Calculated properties

compound; space group; theory; electron work function [eV]
Al₃CuEr₃Si₂(202̄1) surface; P6̄2m; r²SCAN; 3.89